Simulation summary

Formula, Functional, Remark, Result
Ga₃Ru gate electrode on a-Al₂O₃, r2SCAN with HSE06 band edges, a learned potential made the glass; doubtful, Φ_Bp 4.606 eV
Mo3Pd on amorphous HfO2, r2SCAN with HSE06 band edges, a learned potential made the glass; doubtful, Φ_Bp 3.777 eV
hexagonal Cd (10-10)/monoclinic TiS₃ (001), r2SCAN+rVV10, this method failed a lab check: work of separation, work of interfacial separation 0.52 J/m²
tetragonal ThOSe (001)/rhombohedral ZrCl₂ (0001), r2SCAN+rVV10, -, work of interfacial separation 0.25 J/m²; shortest nearest-neighbour distance across the interface 3.60 Å; dipole potential step across the interface 0.66 eV
"cubic InP (111)B/zinc-blende AlSb (111)A interface, fit 4", r2SCAN+rVV10, not checked against measurements, valence-band edge of the film above that of the substrate -0.63 eV; conduction-band edge of the film above that of the substrate -0.84 eV
c-BN (001) contacted by ZrPd₃, r2SCAN, -, interfacial energy γ 4.13 J/m²
hexagonal TaSi₂ (0001)/hexagonal Ru (0001), r2SCAN+rVV10, -, work of interfacial separation 5.61 J/m²; shortest nearest-neighbour distance across the interface 2.49 Å; contact potential difference -1.00 eV
tetragonal WSi₂ (001)/orthorhombic CaSO₄ (010), r2SCAN+rVV10, this method failed a lab check: work of separation, work of interfacial separation 0.42 J/m²